isolated ZnO(11-20) slab of 10 cation planes built from the P6_3mc wurtzite phase, 29 Å² surface cell, 1 × (one O swapped for 2 Cl) on each of the top and bottom faces | r2SCAN+rVV10 (remark: not checked against measurements) | surface stress f along the 5.20 Å cell axis (f > 0 for tension) -2.36 N/m | diagonal component of the surface stress tensor perpendicular to the 5.20 Å lattice vector (tension taken as positive) -1.33 N/m | surface shear stress magnitude along the 5.20 Å cell vector 0.01 N/m